HfSnS2Se2, 2D form, -1% in-plane uniaxial strain perpendicular to the shortest lattice vector by DFT (r2SCAN) (remark: doubtful) → ionization energy 6.3 eV
SnO, 2D form, uniaxial ε = +4.8% along the shortest lattice translation by HSEsol → ionization energy 6.0 eV
GaS, 2D form by HSE06@PBE → ionization energy 6.7 eV
ordered InSe0.5S0.5, 2D form, in-plane εxx = εyy = -1% by LAK (remark: doubtful) → ionization energy 6.7 eV